First-principles data

Calculations on NH3 adsorbed on a full inhibitor layer of (dimethylamino)trimethylsilane (bound by SiMe3(NMe2) + H* → SiC3H9* + C2H7N; 2.8 per nm²) on amorphous SiO2 with 4.1 OH/nm² (1.45 nm² cell) with transition-state theory on rev-vdW-DF2//r²SCAN+rVV10 (remark: r2SCAN+rVV10 missed its lab check on layers' densities and losses; one patch of a glass that a learned potential made; the slab has a lower form) yield a log10(k_des/s⁻¹) for molecular desorption at 150 °C of 12.8.
With transition-state theory on HSE06-D3(BJ)//r²SCAN+rVV10, we obtain for H2 adsorbed on amorphous Si3N4 with 4.3 NH2 and 4.3 NH per nm², carrying the product of N-H* + WCl5 → N-WCl4* + HCl (1.16 nm² cell) (remark: not checked against measurements; one patch of a glass that a learned potential made; the slab has a lower form) a log10(k_des/s⁻¹) for molecular desorption at 450 °C of 13.1.